Computed values

## zinc-blende ZnS (F-43m), +1% biaxial strain in the (001) plane
HSE06@PBE results
calculated lowest direct band-gap energy E_dir: 3.318 eV
measured: unstrained ZnS (β, zincblende, F-43m): band gap 3.84 eV

## trigonal Al4Te2SeS (P3m1), (0001) in-plane biaxial strain of +3%
GW (G0W0@PBEsol) results
calculated lowest direct band-gap energy E_dir: 1.491 eV